Calculated properties

We ran r²SCAN on AuPtYLa (Amm2) and found that its ε_2 at 3 eV excluding the intraband (Drude) term is 10 and its ε_2 at 5 eV excluding the intraband (Drude) term is 7.1.
When BaSrPd2 (Amm2) is calculated with r²SCAN, the ε_2 at 0.5 eV excluding the intraband (Drude) term is 37, the ε_2 at 0.75 eV excluding the intraband (Drude) term is 29, the ε_2 at 1 eV excluding the intraband (Drude) term is 25, the ε_2 at 1.25 eV excluding the intraband (Drude) term is 23, the ε_2 at 1.5 eV excluding the intraband (Drude) term is 18 and the ε_2 at 2 eV excluding the intraband (Drude) term is 10.
When HfZr3 (Pmm2) is calculated with r²SCAN, the ε_2 at 0.5 eV excluding the intraband (Drude) term is 31, the ε_2 at 0.75 eV excluding the intraband (Drude) term is 53, the ε_2 at 1 eV excluding the intraband (Drude) term is 42, the ε_2 at 1.25 eV excluding the intraband (Drude) term is 36, the ε_2 at 1.5 eV excluding the intraband (Drude) term is 35 and the ε_2 at 2 eV excluding the intraband (Drude) term is 29.
When SnPt8Ba3 (R3m) is calculated with r²SCAN, the ε_2 at 3 eV excluding the intraband (Drude) term is 15 and the ε_2 at 5 eV excluding the intraband (Drude) term is 7.4.
When InAu5Si (P4/mmm) is calculated with r²SCAN, the ε_2 at 3 eV excluding the intraband (Drude) term is 8.6 and the ε_2 at 5 eV excluding the intraband (Drude) term is 5.1.
We ran r²SCAN on CuIrRh2 (P4/mmm) and found that its ε_2 at 0.5 eV excluding the intraband (Drude) term is 166, its ε_2 at 0.75 eV excluding the intraband (Drude) term is 128, its ε_2 at 1 eV excluding the intraband (Drude) term is 110, its ε_2 at 1.25 eV excluding the intraband (Drude) term is 67, its ε_2 at 1.5 eV excluding the intraband (Drude) term is 51 and its ε_2 at 2 eV excluding the intraband (Drude) term is 31.
We ran r²SCAN on La2PdGe3 (Imm2) and found that its ε_2 at 0.5 eV excluding the intraband (Drude) term is 29, its ε_2 at 0.75 eV excluding the intraband (Drude) term is 21, its ε_2 at 1 eV excluding the intraband (Drude) term is 26, its ε_2 at 1.25 eV excluding the intraband (Drude) term is 27, its ε_2 at 1.5 eV excluding the intraband (Drude) term is 20 and its ε_2 at 2 eV excluding the intraband (Drude) term is 17.
We ran r²SCAN on GaY2Se (Cmcm) and found that its ε_2 at 0.5 eV excluding the intraband (Drude) term is 29, its ε_2 at 0.75 eV excluding the intraband (Drude) term is 30, its ε_2 at 1 eV excluding the intraband (Drude) term is 30, its ε_2 at 1.25 eV excluding the intraband (Drude) term is 18, its ε_2 at 1.5 eV excluding the intraband (Drude) term is 12 and its ε_2 at 2 eV excluding the intraband (Drude) term is 10.
When Ni7Mn3Ge2 (I4/mmm) is calculated with r²SCAN, the ε_2 at 3 eV excluding the intraband (Drude) term is 13 and the ε_2 at 5 eV excluding the intraband (Drude) term is 8.4.
We ran r²SCAN on Ti3TaW (C2/m) and found that its ε_2 at 0.5 eV excluding the intraband (Drude) term is 111, its ε_2 at 0.75 eV excluding the intraband (Drude) term is 65, its ε_2 at 1 eV excluding the intraband (Drude) term is 43, its ε_2 at 1.25 eV excluding the intraband (Drude) term is 31, its ε_2 at 1.5 eV excluding the intraband (Drude) term is 25 and its ε_2 at 2 eV excluding the intraband (Drude) term is 19.
We ran r²SCAN on Zr3TiCu2 (P4/mmm) and found that its ε_2 at 0.5 eV excluding the intraband (Drude) term is 80, its ε_2 at 0.75 eV excluding the intraband (Drude) term is 51, its ε_2 at 1 eV excluding the intraband (Drude) term is 46, its ε_2 at 1.25 eV excluding the intraband (Drude) term is 34, its ε_2 at 1.5 eV excluding the intraband (Drude) term is 31 and its ε_2 at 2 eV excluding the intraband (Drude) term is 18.
We ran r²SCAN on Ir3Rh (I4/mmm) and found that its ε_2 at 3 eV excluding the intraband (Drude) term is 17 and its ε_2 at 5 eV excluding the intraband (Drude) term is 4.7.
We ran r²SCAN on AuPd2Mg3Sc3 (P-62m) and found that its ε_2 at 0.5 eV excluding the intraband (Drude) term is 103, its ε_2 at 0.75 eV excluding the intraband (Drude) term is 59, its ε_2 at 1 eV excluding the intraband (Drude) term is 35, its ε_2 at 1.25 eV excluding the intraband (Drude) term is 23, its ε_2 at 1.5 eV excluding the intraband (Drude) term is 26 and its ε_2 at 2 eV excluding the intraband (Drude) term is 13.
We ran r²SCAN on Cs2NaAu2 (C2/c) and found that its ε_2 at 0.5 eV excluding the intraband (Drude) term is 25, its ε_2 at 0.75 eV excluding the intraband (Drude) term is 12, its ε_2 at 1 eV excluding the intraband (Drude) term is 5.2, its ε_2 at 1.25 eV excluding the intraband (Drude) term is 4.7, its ε_2 at 1.5 eV excluding the intraband (Drude) term is 5.6 and its ε_2 at 2 eV excluding the intraband (Drude) term is 6.1.
When CePd2Ge2 (I4/mmm) is calculated with r²SCAN, the ε_2 at 3 eV excluding the intraband (Drude) term is 8.5 and the ε_2 at 5 eV excluding the intraband (Drude) term is 8.9.
When In3CuPt12 (P4/mmm) is calculated with r²SCAN, the ε_2 at 3 eV excluding the intraband (Drude) term is 13 and the ε_2 at 5 eV excluding the intraband (Drude) term is 5.8.